According to HSE06, Li3Cr3SiO8 in R-3m has a theoretical bandgap of 5.0 eV.